Computed values

Within r2SCAN+rVV10, the reaction Al-N + HF → Al-F + H-N of one molecule with one Al-N bond in AlN glass (one typical reaction site, bond length 1.86 Å, first shell of the attacked Al: 4 N, of the leaving N: 4 Al at 84°, 112° and 136° to the bond) (remark: a learned potential made the glass; other bonds change too; the molecule falls apart with no barrier; the attacked bond doesn't fully break) is found to have a zero-point energy correction to the reaction energy (relative to the free gas and the empty glass) of 0.12 eV.
Within r2SCAN+rVV10, the reaction SiH3CH3(g) → SiH2CH3* + H* (dissociative adsorption) at neighbouring atoms of two dimers in one row (bare Si and bare Si) on unpassivated, adsorbate-free Si(001) surface, 2×1 (surface supercell of 2.36 nm²) (remark: a state with two lone dangling bonds may have a lower, spin-polarized form) is found to have a zero-point energy correction to the reaction energy from the separated reactants to the product of 0.04 eV.
The etch step (*Ge)GeH3 + H(g) → *Ge• + GeH4(g) (H• breaking the last Ge-Ge back bond; once the site has reacted with 2 H2) on (100)-(2×1) Si$_{0.5}$Ge$_{0.5}$ with one H on each dimer atom (cell area 1.22 nm²) was studied in r2SCAN+rVV10 (remark: one random arrangement of the alloy), where its ΔZPE of reaction (separated reactants → separated products) equals 0.16 eV.
Within r2SCAN+rVV10, the etch step *Hf + *OH + HCl(g) → *Hf-Cl + H2O(g) (HCl turning OH into H2O) on hydroxylated monoclinic HfO2(-111), with 2.3 terminal OH, 2.3 bridging OH and 2.3 H2O per nm² (1.31 nm² cell) is found to have a ΔZPE of reaction (separated reactants → separated products) of 0.03 eV.
Within r2SCAN+rVV10, the reaction Cl* + H* → HCl(g) (recombinative desorption) at neighbouring atoms of two dimers in one row (Ge-Cl and Ge-H) on Ge(001)-(2×1) with all other surface sites capped by H (surface supercell of 2.56 nm²) is found to have a ΔZPE of reaction (to separated products) of -0.06 eV.
Within r2SCAN+rVV10, the reaction P-O + H2O → P-OH + H-O of one molecule with one P-O bond in Si$_{28}$B$_6$P$_4$O$_{75}$ model of BPSG with three B and two P for every 14 Si (single site picked for low TS energy, d(P–O) = 1.58 Å, attacked P coordination 4 O, leaving O coordination 1 P + 1 Si, ∠P–O–Si = 131°) (remark: the glass is a bond-switching model) is found to have a zero-point energy correction to the reaction energy (relative to the free gas and the empty glass) of 0.10 eV.
Within r2SCAN+rVV10, the reaction Si-N + H2S → Si-SH + H-N of one molecule with one Si-N bond in Si$_3$N$_4$ glass (single typical site: bond length 1.65 Å, Si under attack with 4 N neighbors, departing N with 2 Si neighbors and a bond angle of 129°) (remark: a learned potential made the glass; other bonds change too; the attacked bond doesn't fully break) is found to have a zero-point energy correction to the reaction energy (relative to the free gas and the empty glass) of 0.23 eV.
The reaction Y-O + H2O → Y-OH + H-O of one molecule with one Y-O bond in amorphous Y2O3 (at one 2.49 Å bond picked as typical, with the attacked Y bonded to 5 O, and the leaving O to 4 Y at angles of 102°, 114° and 115° to the bond) was studied in r2SCAN+rVV10 (remark: a learned potential made the glass; other bonds change too; the molecule falls apart with no barrier; the attacked bond doesn't fully break), where its zero-point energy correction to the reaction energy (relative to the free gas and the empty glass) equals 0.11 eV.
Within r2SCAN+rVV10, the etch step *PtF2 + *F → PtF3(g) (the Pt is an adatom, and takes F from the terrace) on Pt(111) with 0.9 F per nm² on its terrace (1.07 nm² cell) (remark: its electronic state is in doubt; the open-shell product is less sure) is found to have a ΔZPE of reaction with the products at infinite separation of -0.02 eV.
The etch step HCl(g) → Cl (on 3 Ta) + H (on 3 Ta) (HCl breaking its H-Cl bond) on bare θ-TaN(0001), ending in Ta (cell area 0.89 nm²) was studied in r2SCAN+rVV10 (remark: its electronic state is in doubt; the surface is metastable, as it has a lower form), where its zero-point energy correction to the reaction energy, from separated reactants to product equals 0.05 eV.
Within r2SCAN+rVV10, the etch step COF2(g) → COF (on 1 Ga and 1 O) + F (on 2 Zn) (COF2 breaking its C-F bond) on adsorbate-free amorphous InGaZnO$_4$ (in-plane cell area of 1.16 nm²) (remark: one patch of a glass that a learned potential made) is found to have a ZPE correction to the reaction energy (separated reactants → product) of 0.06 eV.
The etch step (*O)3Si(OH) + HCl(g) + H2O(g) → (*O)3SiCl + H2O(g) + H2O(g) (HCl replacing OH, with H2O as the proton's relay) on amorphous SiO2 with 4.1 OH per nm² (at a site where one Si atom starts bonded to O at 1.59, O at 1.61, O at 1.64, O at 1.65 Å, 1.45 nm² cell) was studied in r2SCAN+rVV10 (remark: one patch of a glass that a learned potential made; one site of one small amorphous model; the surface is metastable, as it has a lower form), where its ΔZPE of reaction (separated reactants → separated products) equals 0.03 eV.
The reaction Cl* + H* → HCl(g) (recombinative desorption) at neighbouring atoms of two dimers in one row (Si-Cl and Sn-H) on clean Si(001)-(2×1) apart from the reaction site (surface supercell of 2.36 nm²) was studied in r2SCAN+rVV10 (remark: a state with two lone dangling bonds may have a lower, spin-polarized form), where its ΔZPE of reaction (to separated products) equals -0.05 eV.
Within r2SCAN+rVV10, the reaction Ga (second layer) + Si (top layer) → Ga (top layer) + Si (second layer) (direct exchange between the top two layers; the two bonded atoms swap places directly, with no adatom or vacancy to help) on unpassivated, adsorbate-free Si(001) surface, 2×1 (surface supercell of 2.36 nm²) (remark: a bare dimer is flat rather than buckled in some state) is found to have a zero-point vibrational energy (ZPVE) correction to the reaction energy of 0.01 eV.
Within r2SCAN+rVV10, the etch step *Zr + *OH + HCl(g) → *Zr-Cl + H2O(g) (HCl turning OH into H2O) on hydroxylated m-ZrO$_2$ ($\bar{1}$11) surface, bridging OH density 4.5 nm⁻² (cell area 1.33 nm²) is found to have a ΔZPE of reaction (separated reactants → separated products) of 0.04 eV.
Within r2SCAN+rVV10, the reaction Sn-O + HF → Sn-F + H-O of one molecule with one Sn-O bond in amorphous SnO2 (at one 1.97 Å bond picked for a low product, with the attacked Sn bonded to 5 O, and the leaving O to 2 Sn at an angle of 142° to the bond) (remark: a learned potential made the glass; other bonds change too; the molecule splits at another bond first; the attacked bond doesn't fully break) is found to have a zero-point energy correction to the reaction energy (relative to the free gas and the empty glass) of 0.11 eV.
The etch step *TiCl2 + HCl(g) → *TiCl2-Cl + H (on 1 O) (HCl splitting its H-Cl bond) on rutile TiO$_2$(110) slab chlorinated to 2.6 terminal Cl and 2.6 bridging Cl per square nanometer (1.15 nm² cell, site where one titanium atom initially has bonds of 1.83, 1.84, 1.96 and 2.01 Å to oxygen and 2.47 and 2.50 Å to chlorine) was studied in r2SCAN+rVV10 (remark: includes the strain of a crowded layer; other bonds change too; sensitive to the slab's thickness; the product isn't quite the equation's), where its zero-point energy correction to the reaction energy, from separated reactants to product equals 0.18 eV.
The reaction Cl* + SiH3* → SiH3Cl (ligand's removal by a reducing agent's fragment; following SiH3Cl → SiH3* + Cl*; the grafted Si is bonded to three Mo of the surface) on bare Mo(110) (1.12 nm² cell) was studied in r2SCAN+rVV10, where its ΔZPE of reaction (to separated products) equals 0.06 eV.
The reaction SiH2Cl* → SiH2* + Cl* (decomposition of an adsorbed fragment; the group's Cl moves to a surface Si atom that is three or more bonds from its site, and its Si atom bonds to a surface Si atom that is two bonds from its site) at the two atoms of one dimer (Si-SiH2Cl and Si-Cl) on otherwise clean Si(001)-2×1, with one C atom in the nearest like top site that isn't bonded to the site (2.36 nm² cell) was studied in r2SCAN+rVV10 (remark: a state with two lone dangling bonds may have a lower, spin-polarized form), where its zero-point vibrational energy (ZPVE) correction to the reaction energy equals 0.00 eV.
Within r2SCAN+rVV10, the etch step *WOCl + *Cl → WOCl2(g) (the W is an adatom, and takes Cl from the terrace) on W(110) with a terrace Cl coverage of 3.5 nm⁻² (cell area 1.13 nm²) (remark: the open-shell product is less sure) is found to have a ΔZPE of reaction with the products at infinite separation of -0.04 eV.
Within r2SCAN+rVV10, the etch step *NH + HCl(g) → Cl (on 1 Ga) + *NH-H (HCl splitting its H-Cl bond) on GaN(10$\bar{1}$0) surface with one OH on every surface Ga atom and one H on every surface N atom (in-plane cell area of 0.99 nm²) is found to have a ZPE correction to the reaction energy (separated reactants → product) of 0.14 eV.
Within r2SCAN+rVV10, the reaction MoOCl4 → MoOCl3* + Cl* (dissociative adsorption) on Al(111) surface, no adsorbates or surface termination groups (surface supercell of 1.10 nm²) is found to have a zero-point energy correction to the reaction energy from the separated reactants to the product of -0.01 eV.
Within r2SCAN+rVV10, the etch step *ReO3 + *F → ReO3F(g) (the Re is an adatom, and takes F from the terrace) on Re(0001) with a terrace F coverage of 3.8 nm⁻² (cell area 1.05 nm²) is found to have a ΔZPE of reaction with the products at infinite separation of 0.01 eV.
The etch step COF2(g) → COF (on 1 O and 1 Zn) + F (on 2 Zn) (COF2 breaking its C-F bond) on clean (10$\bar{1}$0) face of ZnO in the wurtzite structure (in-plane cell area of 1.34 nm²) was studied in r2SCAN+rVV10, where its ZPE correction to the reaction energy (separated reactants → product) equals 0.03 eV.
The etch step *RhF + *F → RhF2(g) (the Rh is an adatom, and takes F from the terrace) on Rh(111) with a terrace F coverage of 1.0 nm⁻² (cell area 0.99 nm²) was studied in r2SCAN+rVV10 (remark: r2SCAN+rVV10's magnetism here may be an artefact; the open-shell product is less sure), where its ΔZPE of reaction with the products at infinite separation equals -0.02 eV.
Within r2SCAN+rVV10, the reaction La-O + H2O → La-OH + H-O of one molecule with one La-O bond in La$_2$Si$_2$O$_7$ glass (one 2.75 Å bond, chosen for its low-lying saddle point, between the attacked La (bonded to 8 O) and the leaving O (bonded to 1 Si and 2 La, at 92° and 98° to the bond)) (remark: a learned potential made the glass; other bonds change too; the attacked bond doesn't fully break; the product is barely a minimum) is found to have a zero-point energy correction to the reaction energy (relative to the free gas and the empty glass) of 0.08 eV.
Within r2SCAN+rVV10, the etch step *Nb + *Cl → NbCl(g) (the Nb is an adatom, and takes Cl from the terrace) on Nb(110) with a terrace Cl coverage of 0.8 nm⁻² (cell area 1.23 nm²) (remark: the open-shell product is less sure) is found to have a ΔZPE of reaction with the products at infinite separation of -0.05 eV.
Within r2SCAN+rVV10, the reaction SiH2Cl* → SiH2* + Cl* (decomposition of an adsorbed fragment; the group's Cl moves to a surface Si atom that is three or more bonds from its site, and its Si atom bonds to a surface Si atom that is two bonds from its site) at the two atoms of one dimer (Si-SiH2Cl and Si-Cl) on otherwise clean Si(001)-(2×1) with one subsurface P atom directly below the reaction site (surface supercell of 2.36 nm²) (remark: a state with two lone dangling bonds may have a lower, spin-polarized form; its electronic state is in doubt) is found to have a zero-point vibrational energy (ZPVE) correction to the reaction energy of 0.01 eV.
The reaction O-H* + O-HfCl3* → (O)2HfCl2* + HCl (later ligand exchange; following O-H* + HfCl4 → O-HfCl3* + HCl; the grafted Hf is bonded to one O and two OH of the surface) on hydroxylated hexagonal La$_2$O$_3$(0001) surface with 10.0 OH/nm² (surface supercell of 1.20 nm²) was studied in r2SCAN+rVV10, where its ΔZPE of reaction (to separated products) equals -0.17 eV.
Within r2SCAN+rVV10, the reaction H* + H* → H2(g) (recombinative desorption) at neighbouring atoms of two dimers in one row (Si-H and Si-H) on otherwise clean Si(001)-(2×1) with one subsurface As atom directly below the reaction site (surface supercell of 2.36 nm²) (remark: a bare dimer is flat rather than buckled in some state) is found to have a ΔZPE of reaction (to separated products) of -0.16 eV.
The etch step *RuCl2 + *Cl → RuCl3(g) (the Ru is an adatom, and takes Cl from the terrace) on Ru(0001) with a terrace Cl coverage of 1.0 nm⁻² (cell area 1.01 nm²) was studied in r2SCAN+rVV10 (remark: the open-shell product is less sure), where its ΔZPE of reaction with the products at infinite separation equals -0.05 eV.
The reaction Si-O + H2O → Si-OH + H-O of one molecule with one Si-O bond in amorphous Si4O5N2 (at one 1.61 Å bond picked as typical, with the attacked Si bonded to 3 O and 1 N, and the leaving O to 2 Si at an angle of 149° to the bond) was studied in r2SCAN+rVV10 (remark: a learned potential made the glass; other bonds change too), where its zero-point energy correction to the reaction energy (relative to the free gas and the empty glass) equals 0.15 eV.